At the RPBE level, ordered CsCl0.25Br0.75 in Cmmm (remark: doubtful: it includes the strain energy of another functional's geometry) shows a formation energy from the elements of -1.77 eV atom⁻¹.
According to PBEsol, Sb2S in Cmce (at 6 GPa) has a mean density of states in a window of roughly ±0.4 eV centred on EF of 0.460 states/eV per atom.
According to MACE-MPA-0 (machine-learned potential), AgCo3 in Pm-3m (lattice fixed to that of RhCo3) has a longitudinal sound speed in the polycrystalline material of 5.849 km s⁻¹, a vt (polycrystal) of 3.014 km s⁻¹ and a θD from elastic constants of 439.1 K.
At the PBE level, BaSrHf2O6 in P4/mmm shows an electron band mass of 0.49 m_0.